Simulation summary

ωB97M-V/SMD//B3LYP-D4 gives the third transition state in the aqueous cleavage of the Si-N bond of Si(NH2)(OH)2-NHSiH3 (a cluster model of silicon nitride) by H3PO4 with H3O⁺ (3 further explicit waters, etchant at 1 mol/L, its parts already together, associative path; at this point: Si-N breaks) a Si-N Wiberg bond order (bond to the leaving group) of 0.07, an intrinsic atomic orbital charge on the central Si of 1.94 e and an intrinsic atomic orbital charge on the leaving N of -1.01 e. r²SCAN predicts that Mg replacing Si next to Ti replacing Si in beta-silicon nitride (μ_tot(q = +1) = 1 μB, μ_tot(q = 0) = 0 μB) (remark: the spin is unsure; one charge would lose its carrier to a band; depends on the cell's size; this method missed its lab check) has a transition level above valence band (+1/0) of -0.11 eV and a transition level below conduction band (+1/0) of 5.10 eV. a mean-field microkinetic model on RPBE//rev-vdW-DF2 (worse than guessing on published processes) predicts that the thermal CoSi2 ALD cycle Co(iPr-DAD)2/purge/SiH2I2/purge on Co/Si-terminated CoSi2(110) (doses: 10 Pa for 2 s then 100 Pa for 10 s, with 5 s purges, iPr-dad: 1,4-diisopropyl-1,4-diazabutadiene) (remark: this model missed its lab check; the model has no sink for the precursor's carbon, so any that stays limits growth; some by-products' volatility is assumed; no growth of CoSi2; that may be false, as this functional puts deposition too far uphill) has a net Co growth per cycle (100 °C) of 0.00 atoms/nm², a net Si growth per cycle (100 °C) of 0.00 atoms/nm², a net Co growth per cycle (200 °C) of 0.00 atoms/nm², a net Si growth per cycle (200 °C) of 0.00 atoms/nm², a net Co growth per cycle (300 °C) of 0.00 atoms/nm² and a net Si growth per cycle (300 °C) of 0.0065 atoms/nm². rev-vdW-DF2 gives POF3_ads on platinum (111) (remark: this method missed its lab check) an adsorption energy (negative if bound) of -0.30 eV and a formation energy (against H2O(g), PH3(g), HF(g) and H2(g)) of -2.04 eV. ωB97X-D3(BJ) gives the gas-phase ligand-exchange reaction BBr3 + TiCl4 → BBr2Cl + TiBrCl3 a B-Cl distance (new bond in the first product) of 1.73 Å, a B-Cl Mayer bond order (new bond in the first product) of 1.36, a Hirshfeld charge on the B in the first product of 0.11 e, a Ti-Br distance (new bond in the second product) of 2.30 Å, a Ti-Br Mayer bond order (new bond in the second product) of 1.21 and a Hirshfeld charge on the Ti in the second product of 0.39 e. r²SCAN gives B replacing Ga next to interstitial N in hexagonal gallium(III) nitride (charge +2, Cs symmetry, local vibrational mode: the 4th highest of 11) an isotope shift of the harmonic wavenumber (¹⁵N in place of ¹⁴N at the defect's N) of -18.3 cm-1. rev-vdW-DF2//r²SCAN+rVV10 gives HBr on a bare zinc-blende-phase ZnS(110) slab (coverage 0.82 per nm², reacted: split into Br (on Zn) and H (on S), 1 Br-H bond opened) (remark: the same calculation in r2SCAN+rVV10 missed its lab check; other products may be lower) a reactive adsorption energy from the gas (negative if exothermic) of -0.59 eV. r²SCAN molecular dynamics gives the recoil ejection of W from the surface of tungsten (110) (clean starting surface, added chlorine coverage 4.7 nm⁻²) (single MD trajectory, 13.31 eV outward normal recoil of W (10 W-W, 2 W-Cl surface bonds, depth 1.83 Å below the top atom), cell area 0.85 nm², 0 K) a kinetic energy of the W along the normal (at 158.46 fs) of 1.52 eV, a kinetic energy of the W along the normal (at 203.11 fs) of 1.03 eV, a kinetic energy of the W along the normal (at 252.23 fs) of 0.74 eV, a kinetic energy of the W along the normal (at 314.75 fs) of 0.61 eV and a kinetic energy of the W along the normal (at 377.26 fs) of 0.56 eV. rev-vdW-DF2 gives the reaction Ni(tmeda)Cl2* → Ni(tmeda)Cl* + Cl* on Al/Ni-terminated NiAl(110) precovered with 21.9 Ni per nm² (1.64 nm² cell, tmeda: tetramethylethylenediamine) (remark: this method missed its lab check on clean surfaces' barriers; further bonds break past the saddle) an energy of the transition state relative to the gas-phase reactant of -2.51 eV and an energy of the transition state less that on the clean surface, both relative to the gas of -1.13 eV. HSE06 on r²SCAN geometries gives a Ga atom (with a share of the trapped electrons; neighbours O at 1.83, 1.83 and 1.96 Å; nearest metal In at 2.63 Å; 1.67 Å from the defect) at an O vacancy with one H 3.9 Å away (charge -1; as H on metal; the missing O was bonded to 1 In and 2 Ga; the metals nearest to the vacant site are In at 1.4 Å, Ga at 1.7 Å, Zn at 2.2 Å, Ga at 2.8 Å and Zn at 3.6 Å) in amorphous In-Ga-Zn oxide (In:Ga:Zn = 1:2:1) (remark: such values missed their lab check; a learned potential made the glass; metals trap two of the electrons, and in HSE06 such forms are almost never as stable as charge +1) a quadrupole coupling C_Q of ⁷¹Ga of 21.2 MHz and a field-gradient asymmetry η of 0.54. DD-PBE0 on HSE06 geometries gives F replacing O next to N replacing O in HZO [Pc, no. 7] (polar orthorhombic phase, Hf and Zr in alternate (001) planes, charge +1, spin 1/2, on the O site with 1 Hf and 2 Zr at a mean 2.11 Å and the O site with 2 Hf and 1 Zr at a mean 2.11 Å, about C1 symmetry, nucleus: O with 2 Zr at 2.03 to 2.14 Å and 1 Hf at 2.14 Å, 2.82 Å from the atom with the most spin) (remark: this charge is never the stable one) an isotropic ¹⁷O hyperfine coupling a of -9.11 MHz, an axial ¹⁷O hyperfine coupling b (A∥ = a + 2b) of -4.12 MHz, a quadrupole coupling eQVzz/h of ¹⁷O of 1.73 MHz and a net spin on the atom (in its Voronoi cell) of 0.023 electrons. HSE gives Ir replacing Zr in monoclinic zirconium oxide [P21/c, no. 14] (charge 0, spin 1/2, about C1 symmetry, nucleus: Ir with 6 O at 1.94 to 2.12 Å, part of the defect and with the most spin) a net spin on the atom (in its Voronoi cell) of 0.751 electrons, a net s spin on the atom (in its PAW sphere) of 0.056 electrons, a net p spin on the atom (in its PAW sphere) of 0.006 electrons, a net d spin on the atom (in its PAW sphere) of 0.736 electrons and a net f spin on the atom (in its PAW sphere) of 0.001 electrons. r²SCAN gives C replacing N next to Mg replacing B in c-boron nitride (charge 0, atom: Mg with 3 N at 1.83 Å and 1 C at 1.91 Å, part of the defect) a Bader charge of Mg (ground state) of 1.55 e. r²SCAN predicts that a Zn atom (bonded to 4 O; 3.14 Å from the defect) at an O vacancy with one H 3.4 Å away (charge -1; as H on metal; the missing O was bonded to 4 Zn; the metals nearest to the vacant site are In at 1.8 Å, Zn at 1.9 Å, Zn at 1.9 Å, Zn at 2.7 Å and Zn at 3.1 Å) in In-Zn-O in the amorphous phase (In:Zn at. ratio 1:3) (remark: not checked against measurements; a learned potential made the glass; it may ionize in a larger cell; metals trap two of the electrons, and in HSE06 such forms are almost never as stable as charge +1; without the cell's charged background, about 0.2 eV higher per unit of positive charge; with the core hole its sign may differ) has an initial-state Zn 1s binding-energy shift (relative to its element's mean in the defect-free film) of -0.28 eV and an initial-state Zn 1s binding-energy shift (relative to the same atom without the defect) of 0.19 eV. r²SCAN gives an H atom (neighbours Ga at 1.53 Å (which has 3 O); nearest O at 2.36 and 2.53 Å) at an O vacancy with one H 3.9 Å away (charge -1; as H on metal; the missing O was bonded to 2 In and 1 Ga; the metals nearest to the vacant site are In at 1.6 Å, In at 2.0 Å, In at 2.9 Å, In at 3.5 Å and Ga at 3.5 Å) in low-density amorphous structure of InGaZnO4 at 5.24 grams per cubic centimetre (remark: such values missed their lab check, which had only other elements; a learned potential made the glass; metals trap two of the electrons, and in HSE06 such forms are almost never as stable as charge +1) a quadrupole coupling C_Q of ²H of 0.086 MHz and a field-gradient asymmetry η of 0.09. rev-vdW-DF2 predicts that the elementary step CH2C(O)CHCC* → CHC(O)CHCC* + H* at the Al/Ru-terminated (110) surface of RuAl (remark: not checked against measurements) has a reaction energy (each species adsorbed separately) of 0.09 eV. LDA gives Al/Ta co-substituted Pca2₁ ZrO2 (Al on 6.25% of cation sites, Ta on 6.25% of cation sites) (+2% biaxial strain relative to the polar phase's (001) plane, lowest-energy orientation for this phase, one Zr28Al2Ta2O64 SQS cell) (remark: not checked against measurements) an energy relative to the monoclinic film of 57.3 meV per formula unit. DD-PBE0 on HSE06 geometries gives Te replacing O in bixbyite indium sesquioxide (charge +1, spin 1/2, about C1 symmetry, nucleus: In with 6 O at 2.13 to 2.22 Å, 5.51 Å from the atom with the most spin) (remark: this charge is never the stable one; the isotropic part lacks core polarization) an isotropic ¹¹⁵In hyperfine coupling a of 49.5 MHz and an axial ¹¹⁵In hyperfine coupling b (A∥ = a + 2b) of 1.63 MHz. rev-vdW-DF2//r²SCAN+rVV10 predicts that the removal of one surface atom as SiF3(g) on F-adsorbed Si(111) (θ = 11.7 F/nm², clean starting surface: 2×2 with adatoms and rest atoms) (surface unit cell of 1.53 nm²) (remark: not checked against measurements; a rebuilt layer, which a real surface needn't reach; an upper bound) has a removal energy (at the easiest site found, with any ligands taken from the surface) of 3.07 eV. r²SCAN+rVV10 predicts that one adsorbed Pt atom on an Ag(100) substrate has a distance to the nearest Ag atom (at its lowest site) of 2.64 Å, a height above the clean surface's outermost atom (at its lowest site) of 1.56 Å, a Bader charge (at its lowest site) of -0.47 e and a magnitude of its Hirshfeld spin moment (at its lowest site) of 0.00 μB. B2GP-PLYP-D3(BJ)//ωB97X-D3(BJ) gives the gas-phase ion-pair formation e⁻ + Ni(OH)(hfac) → Ni(OH)⁺ + hfac⁻ + e⁻ (hfac: hexafluoroacetylacetonato) (remark: not checked against measurements) a thermochemical threshold energy at 0 K of 8.84 eV. DLPNO-CCSD(T)/CBS//B3LYP-D4 plus ωB97M-V/SMD solvation predicts that the aqueous oxidation of the Si-H bond of SiH(SiH3)2-H (a cluster model of silicon) by H2O2 (1 further explicit water, etchant at 1 mol/L, multistep oxidation) (remark: this method missed its lab check; the change with temperature is unreliable) has a log10 of the Eyring rate per bond in s⁻¹ (80 °C, 1 mol/L of etchant) of -12.3. TASK predicts that interstitial O near the interface of amorphous Al2O3 on monolayer MoS2 (2.1 Å into the amorphous Al2O3 from interface 1, bonded to 1 Al + 1 O at charge +2, bonded to 2 Al + 1 H at charge -2) (remark: one site in one model; one charge is only metastable; the glass itself may hold the carrier; includes a wider rearrangement of the stack; not converged with the cell's size; an unsure charge correction; the same calculation in HSE06 missed its lab check) has a transition level above valence band of monolayer MoS2 (+2/0) of -0.05 eV. r²SCAN+rVV10 predicts that a single Co adatom on Al(111) with Ti in a quarter of its top layer (remark: this method missed its lab check on metal adatoms; the adatom is metastable, as it's lower once it enters or rearranges the surface; functionals disagree on its spin; the added element's arrangement is assumed) has an adsorption energy from the free atom (negative if bound) of -3.180 eV. r²SCAN molecular dynamics gives the recoil ejection of F from the surface of initially bare cubic TaN(100), then modified (N replaced by 3 F: 1.3 per nm²) (T = 0 K, cell area A = 0.77 nm², outward recoil ⊥ surface, outermost F bound to 1 surface Ta) (remark: not checked against measurements; the fragment may still share charge with the slab where its flight was stopped) a threshold recoil energy of 6.10 eV and a ratio of the threshold recoil energy to the frozen-atom removal energy of 1.00. RPBE//r²SCAN+rVV10 predicts that the reaction Sn* + 4 F* + iPrOH(g) → Sn vacancy + SnF3(OiPr)(g) + HF(g) at a top Sn atom (originally bonded to 5 O and 1 F) on surface-fluorinated rutile-type SnO2(110) with an areal F density of 9.3 nm⁻² (surface unit cell of 1.29 nm²) (remark: r2SCAN+rVV10 missed its lab check on which materials etch; sensitive to the slab's thickness) has an overall reaction energy per atom removed of 2.91 eV. optB88-vdW//rev-vdW-DF2 predicts that the reaction IrCl(CO)3* → IrCl(CO)2* + CO* on Si-terminated IrSi(011) (axes b < a < c) precovered with 7.6 CH3 per nm² (1.57 nm² surface supercell) (remark: the same calculation in rev-vdW-DF2 missed its lab check on clean surfaces' barriers; an adsorbed state may be short-lived; the layer rearranges into a higher form than its reference, and a lower one may exist) has an activation barrier from the adsorbed reactant of 1.12 eV. rev-vdW-DF2 with HSE06 band edges gives Sn replacing Cd in CdMg3Te4 [P-43m, no. 215] (ordered structure, atoms exchanged with the bulk elements) (remark: not checked against measurements) a formation energy with Fermi level in mid gap of 1.18 eV and a most stable charge with Fermi level in mid gap of 0.00 e. TASK predicts that an As vacancy with added H near the interface of Al2O3 on cation-terminated In0.5Ga0.5As(001) (2.0 Å into the In0.5Ga0.5As from interface 1, the upper cation-terminated (001) face of In0.5Ga0.5As against Al2O3) (remark: one site in one model; a metastable level in HSE06; the passivant doesn't stay bonded at the defect; includes a wider rearrangement of the stack; the same calculation in HSE06 missed its lab check) has a transition level above valence band of In0.5Ga0.5As (-1/-2) of 0.60 eV. HSE gives Cu replacing Si in sinoite (disilicon dinitride oxide) (μ_tot(q = +1) = 4 μB, μ_tot(q = 0) = 3 μB) (remark: such values missed their lab check) an emission width at 0 K (electron capture at charge +1) of 0.55 eV. RPBE//r²SCAN+rVV10 predicts that the reaction O-H* + SiH3(NiPr2) → O-SiH3* + HNiPr2 (first ligand exchange) on hydroxylated MgO(111), with 13.1 bridging OH per nm² (0.91 nm² surface cell) (remark: not checked against measurements) has an adsorption energy before reaction (negative if bound) of 0.36 eV, a reaction energy (from the separated reactants to the separated products) of -0.89 eV, a reaction energy (from the separated reactants to the adsorbed products, before desorption) of -0.40 eV and a desorption energy of the gaseous product of -0.49 eV. r²SCAN+rVV10//rev-vdW-DF2 gives Rh(acac)(CO)2(ads) → Rh(acac)(CO)(ads) + CO(ads) on Rh(111) at a precoverage of 11.4 Al nm⁻² (1.57 nm² cell, acac: acetylacetonate) (remark: the same calculation in rev-vdW-DF2 missed its lab check on clean surfaces' barriers; the layer has a lower arrangement that the search missed; the surface itself rearranges; the search may have missed a lower arrangement of the layer; the slab's lower magnetic state isn't used; it binds differently on the clean surface) an energy of the transition state less that on the clean surface, both relative to the gas of -0.31 eV.